When cubic HfPo (space group Fm3̄m, No. 225) is calculated with HISS+SOC (remark: doubtful: it includes the strain energy of another functional's geometry), the energy relative to the NiAs-type phase is 552.8 meV atom⁻¹.
When PbTe (space group P63/mmc) (started as wurtzite) is calculated with RPA@r2SCAN, the energy relative to the NiAs-type phase is 150.7 meV atom⁻¹.
We ran OFR2 on SnTe (space group Pnma) (remark: doubtful: it includes the strain energy of another functional's geometry) and found that its energy relative to the NiAs-type phase is -41.49 meV atom⁻¹.
When hexagonal ScP (space group P6₃/mmc, No. 194) (initial structure: wurtzite) is calculated with HSE (remark: doubtful: it includes the strain energy of another functional's geometry), the energy relative to the NiAs-type phase is 121.7 meV atom⁻¹.
We ran rSCAN on wurtzite CdSe (space group P63mc) (remark: doubtful: it includes the strain energy of another functional's geometry) and found that its energy relative to the NiAs-type phase is -144.3 meV atom⁻¹.
When hexagonal NbS (space group P6₃/mmc, No. 194) (initial structure: wurtzite) is calculated with rSCAN (remark: doubtful: it includes the strain energy of another functional's geometry), the energy relative to the NiAs-type phase is 492.8 meV atom⁻¹.